formula	symmetry	case	theory	result
Pt<sub>5</sub>AlSb	#123	121Sb Mössbauer effect	DFT (r2SCAN)	Sb isomer shift relative to InSb 2.83 mm/s; nuclear quadrupole coupling constant of antimony 1.02 mm/s; principal component of the electric field gradient at the antimony site -2.33 ×10²¹ V/m²; EFG asymmetry parameter η at the Sb site 0.00
Cr2Pd9Sb	P4/mmm	121Sb Mössbauer spectrum	DFT (r2SCAN)	Sb isomer shift relative to InSb 0.68 mm/s; nuclear quadrupole coupling constant of antimony 0.04 mm/s
BaAu<sub>4</sub>Sb<sub>4</sub>	#86	121Sb Mössbauer effect	r2SCAN+rVV10	Sb isomer shift relative to InSb -1.87 mm/s; nuclear quadrupole coupling constant of antimony 12.33 mm/s; principal component of the electric field gradient at the antimony site -28.1 ×10²¹ V/m²; EFG asymmetry parameter η at the Sb site 0.58
Hf<sub>3</sub>Zr<sub>3</sub>AlSb<sub>2</sub>	#189	121Sb Mössbauer effect	DFT (r2SCAN)	Sb isomer shift relative to InSb 2.34 mm/s; nuclear quadrupole coupling constant of antimony -1.95 mm/s; principal component of the electric field gradient at the antimony site 4.45 ×10²¹ V/m²; EFG asymmetry parameter η at the Sb site 0.00
Au3SbS3	P21/c	121Sb Mössbauer spectrum	r2SCAN+rVV10	Sb isomer shift relative to InSb -5.50 mm/s; nuclear quadrupole coupling constant of antimony 7.70 mm/s; principal component of the electric field gradient at the antimony site -17.6 ×10²¹ V/m²; EFG asymmetry parameter η at the Sb site 0.09
SbOF	#14	121Sb Mössbauer effect	r2SCAN+rVV10	Sb isomer shift relative to InSb -5.78 mm/s; nuclear quadrupole coupling constant of antimony 16.52 mm/s; principal component of the electric field gradient at the antimony site -37.7 ×10²¹ V/m²; EFG asymmetry parameter η at the Sb site 0.12
Sr6SbP2Cl3	C2/m	121Sb Mössbauer spectrum	r2SCAN+rVV10	Sb isomer shift relative to InSb 1.55 mm/s; nuclear quadrupole coupling constant of antimony -3.75 mm/s; principal component of the electric field gradient at the antimony site 8.56 ×10²¹ V/m²; EFG asymmetry parameter η at the Sb site 0.44
Sc<sub>5</sub>In<sub>2</sub>Sb	#140	121Sb Mössbauer effect	DFT (r2SCAN)	Sb isomer shift relative to InSb 1.74 mm/s; nuclear quadrupole coupling constant of antimony 0.55 mm/s; principal component of the electric field gradient at the antimony site -1.26 ×10²¹ V/m²; EFG asymmetry parameter η at the Sb site 0.00